Computed values

Compound  Space group  System  Theory  Result
Se4O9  R-3, rhombohedral  -1% biaxial strain in the (0001) plane  LDA  ΔE vs. the undeformed cell 1.558 meV atom⁻¹; direction-averaged in-plane stress σip (positive for tension) -2.187 GPa
CuAlCOCl4  P-1, triclinic  +0.5% uniaxial strain along [100]  PET-OMat-S+D3(BJ) (machine-learned potential)  ΔE vs. the undeformed cell 0.003 meV atom⁻¹; longitudinal stress in uniaxial tension (+) or compression (−) -0.012 GPa
Ba2ScO3  Immm, orthorhombic  +1.5% uniaxial strain along [001]  MACE-MPA-0 (machine-learned potential)  ΔE vs. the undeformed cell 1.273 meV atom⁻¹; longitudinal stress in uniaxial tension (+) or compression (−) 1.386 GPa
Ga2NAs  P3m1  +1% biaxial strain in the (0001) plane  PET-MAD-S 1.6 (machine-learned potential)  ΔE vs. the undeformed cell 1.947 meV atom⁻¹; direction-averaged in-plane stress σip (positive for tension) 1.836 GPa